Calculated properties

1. NaSnF2Br (P21/m), (0 1 0) face, 4.0 Å thick layer: DFT-LDA electron affinity 2.31 eV
2. RhPtGe (F-43m), substitutional Pd on the Rh site (Pd_{Rh}), 1 out of 8: DFT-LDA (remark: doubtful: it includes the strain energy of another functional's geometry) substitution energy -0.14 eV
3. Al5PSb4 (R3m), (11-20) surface, 4.3 Å film: HSE06 hybrid DFT electron affinity 3.54 eV
4. In4NPAs2 (P-42m), neutral missing As atom (v_{As}), 32-atom supercell, elemental reference states: HSE06 hybrid DFT (remark: doubtful: it includes the strain energy of another functional's geometry) defect formation energy 1.99 eV
5. YSc4 (I4/mmm): PET-OMAD-S (machine-learned potential) shear modulus (Hill average) 25.09 GPa, Young's modulus (Hill average) 63.91 GPa, elastic constant C11 84.22 GPa, elastic constant C12 20.74 GPa, elastic constant C13 35.86 GPa, elastic constant C33 69.75 GPa
6. SrAuBi (P-6m2), (11-20) face, 9.5 Å thick layer: HSE06 hybrid DFT (remark: doubtful: it includes the strain energy of another functional's geometry) surface energy 0.59 J/m²
7. MgTi2O4 (R3m), substitutional N on the O site (N_{O}) (site 4 of 4), 1 out of 16: r²SCAN+D3(BJ) density of states within about 0.4 eV of the Fermi level 0.426 states/eV per atom
8. SrLaAsS (R3m): N12-SX calculated smallest direct gap 1.645 eV, hole mass (harmonic mean over directions) 0.541 m_e
9. ZrNbNO3 (P21): GGA-PBEsol (remark: without LO-TO splitting) top optical phonon 769 cm⁻¹
10. NbSn4S8Se2 (P-3m1): HSEsol density of states within about 0.4 eV of the Fermi level 0.136 states/eV per atom
11. Zr3NO (R-3), (0001) face, 20.8 Å thick layer: HISS calculated band gap 0.00 eV
12. Mo3Te4 (R-3), substitutional Au on the Mo site (Au_{Mo}), 1 out of 12: r²SCAN+SOC (remark: doubtful: it includes the strain energy of another functional's geometry) substitution energy 1.33 eV
13. Ba3LaAg4 (P4/mmm), (1 1 0) face, 11.1 Å thick layer: optB88-vdW (remark: doubtful) density of states within about 0.2 eV of the Fermi level 0.977 states/eV per atom
14. ordered Ge6.5Si0.5C (P1), substitutional As on the Ge site (As_{Ge}) (site 2 of 13), 1 out of 26: DFT-LDA (remark: doubtful: it includes the strain energy of another functional's geometry) substitution energy 0.35 eV
15. ordered Ba3Al1.5In0.5O6 (Amm2): GGA-PBEsol energy of formation -2.73 eV per atom
16. Sc2Ir6B (Fm-3m), (1 1 1) face, 4.6 Å thick layer: HSE12s density of states within about 0.2 eV of the Fermi level 0.632 states/eV per atom
17. TiSiO4 (titanium orthosilicate) (P-421m), (1 0 0) face, 6.6 Å thick layer: HSE12 electron affinity 4.67 eV
18. CaV2O6 (C2/c), W substituting for V, 1 in 8: GGA-PBEsol calculated widest gap near the Fermi level 3.028 eV, calculated gap between filled and empty levels 0.000 eV
19. ScAs (scandium arsenide) (P63/mmc), substitutional Ti on the Sc site (Ti_{Sc}), 1 out of 16: SG4 density of states within about 0.4 eV of the Fermi level 0.273 states/eV per atom
20. Pd7In, (100) film, about 8 Å thick, with Cd for the outermost In: r²SCAN-L density of states within about 0.2 eV of the Fermi level 1.403 states/eV per atom
21. SrLaTi2O6 (I-42m), neutral La-on-Ti antisite defect (La_{Ti}), 40-atom supercell: r2SCAN meta-GGA mean outward shift of the defect site's first shell of neighbours 0.215 Å, largest shift of a host atom 0.641 Å
22. RhPdNi2Ge2 (P4mm), neutral Pd-on-Ge antisite defect (Pd_{Ge}) (next to 4 Ni, 4 Pd and 1 Rh), 24-atom supercell: r2SCAN meta-GGA density of states within about 0.4 eV of the Fermi level 0.690 states/eV per atom
23. Ca2MnI6 (R-3): DFT-LDA net moment 0.56 μB per atom
24. VCr3 (Cmcm): HSE06 hybrid DFT density of states within about 0.4 eV of the Fermi level 0.445 states/eV per atom